Simulation summary

Task: estimate the PET-OMat-S (machine-learned potential) result for Pt<sub>6</sub>Ni<sub>5</sub>Si in Cmmm, No. 65.
Answer: formation energy -0.22 eV per atom

Q: What does DFT-PBEsol give for Mo<sub>3</sub>Co<sub>2</sub>Cu<sub>3</sub> in R32, No. 155?
A: The formation energy is 0.34 eV per atom.

Q: What does rev-vdW-DF2 give for MoSnTe4 in Cmc21?
A: The formation energy is -0.03 eV per atom.

Task: estimate the optPBE-vdW result for ScTaPd<sub>6</sub> in Amm2, No. 38 (remark: doubtful: it includes the strain energy of another functional's geometry).
Answer: formation energy -0.67 eV per atom

Q: What does DFT-r2SCAN give for Ni<sub>2</sub>Cu in P2/m, No. 10 (remark: doubtful: it includes the strain energy of another functional's geometry)?
A: The formation energy is 0.05 eV per atom.

Q: What does mBEEF give for Y<sub>3</sub>VCo<sub>8</sub> in R3m, No. 160 (remark: doubtful: it includes the strain energy of another functional's geometry)?
A: The formation energy is -0.09 eV per atom.

Task: estimate the DFT-r2SCAN result for CsCaBiBr<sub>6</sub> in P-31m, No. 162.
Answer: formation energy -1.68 eV per atom

Task: estimate the DFT-HSE06 result for MgScPt<sub>4</sub>Si<sub>2</sub> in Amm2, No. 38 (remark: doubtful: it includes the strain energy of another functional's geometry).
Answer: formation energy -1.11 eV per atom

Q: What does rev-vdW-DF2 give for Pb<sub>3</sub>Te<sub>4</sub> in R-3m, No. 166?
A: The formation energy is -0.22 eV per atom.

Q: What does PET-OMat-S (machine-learned potential) give for La<sub>3</sub>VSb<sub>5</sub> in P6<sub>3</sub>/mcm, No. 193?
A: The formation energy is -0.86 eV per atom.

Q: What does SCAN+rVV10 give for NbAlRu in Pmma, No. 51?
A: The formation energy is -0.37 eV per atom.

Task: estimate the DFT-r2SCAN result for SnHg4Se2Te3 in R3m (remark: doubtful: it includes the strain energy of another functional's geometry).
Answer: formation energy -0.12 eV per atom

Q: What does MS-B86bl give for Pd<sub>3</sub>Si<sub>4</sub> in C2/m, No. 12 (remark: doubtful: it includes the strain energy of another functional's geometry)?
A: The formation energy is -0.33 eV per atom.

Task: estimate the DFT-HSE06 result for ScMo<sub>2</sub>AlIn<sub>3</sub> in Cm, No. 8 (remark: doubtful: it includes the strain energy of another functional's geometry).
Answer: formation energy -0.05 eV per atom

Q: What does BLYP give for Pt2Ni in Cmcm (remark: doubtful: it includes the strain energy of another functional's geometry)?
A: The formation energy is 0.03 eV per atom.

Q: What does DFT-HSE06 give for Pd<sub>8</sub>Al in I4/mmm, No. 139 (remark: doubtful: it includes the strain energy of another functional's geometry)?
A: The formation energy is -0.39 eV per atom.

Q: What does DFT-HSE06 give for SrAu<sub>5</sub>Zn in I-4m2, No. 119 (remark: doubtful: it includes the strain energy of another functional's geometry)?
A: The formation energy is -0.41 eV per atom.

Q: What does DFT (LDA) give for FeRuAg<sub>2</sub>O<sub>8</sub> in I-4, No. 82 (remark: doubtful: it includes the strain energy of another functional's geometry)?
A: The formation energy is -0.88 eV per atom.

Task: estimate the vdW-DF result for Mg<sub>2</sub>Zn<sub>5</sub>O<sub>7</sub> in Imm2, No. 44 (Imm2 site ordering, fraction of unlike pairs = 29%).
Answer: formation energy -2.13 eV per atom

Q: What does DFT-r2SCAN give for AgCo<sub>8</sub> in I4/mmm, No. 139 (remark: doubtful: it includes the strain energy of another functional's geometry)?
A: The formation energy is 0.15 eV per atom.

Task: estimate the PET-OMat-S (machine-learned potential) result for SnHg<sub>2</sub>Zn<sub>2</sub>Se<sub>5</sub> in R3m, No. 160.
Answer: formation energy -0.37 eV per atom

Q: What does r2SCAN+D3(BJ) give for TeO<sub>2</sub> in C2/c, No. 15?
A: The formation energy is -1.16 eV per atom.
Experimentally, TeO2 (P41212) has a formation enthalpy of -321 kJ/mol (298 K).

Q: What does r2SCAN+rVV10 give for As3Cl14Br in I4/m (remark: doubtful: it includes the strain energy of another functional's geometry)?
A: The formation energy is -0.62 eV per atom.

Task: estimate the DFT-PBEsol result for YZr<sub>2</sub>Ge<sub>4</sub> in Immm, No. 71.
Answer: formation energy -0.73 eV per atom

Task: estimate the DFT-HSE06 result for Sn<sub>2</sub>GeC<sub>5</sub> in Imm2, No. 44 (remark: doubtful: it includes the strain energy of another functional's geometry).
Answer: formation energy 1.10 eV per atom

Q: What does WC give for TiNb2Ir4Al in R-3m (remark: doubtful: it includes the strain energy of another functional's geometry)?
A: The formation energy is -0.57 eV per atom.

Task: estimate the MACE-MPA-0 (machine-learned potential) result for Cd2GeSe4 in I-42m.
Answer: formation energy -0.48 eV per atom

Task: estimate the DFT (LDA) result for Ag<sub>2</sub>AuSb<sub>4</sub> in C2/m, No. 12.
Answer: formation energy 0.14 eV per atom

Q: What does DFT-r2SCAN give for cubic spinel MgMn2O4 in Fd-3m?
A: The formation energy is -2.32 eV per atom.

Q: What does DFT-r2SCAN give for CoAl in P213?
A: The formation energy is -0.36 eV per atom.
Experimentally, CoAl (CsCl type, Pm-3m) has a formation enthalpy of -26.4 kcal/mol, or -0.572 eV/atom.

Q: What does optB86b-vdW give for CrTa<sub>4</sub>ZrB<sub>6</sub> in P2/m, No. 10 (remark: doubtful: it includes the strain energy of another functional's geometry)?
A: The formation energy is -0.49 eV per atom.

Task: estimate the DFT-r2SCAN result for K<sub>2</sub>AgAuCl<sub>5</sub>F in Fmm2, No. 42.
Answer: formation energy -1.35 eV per atom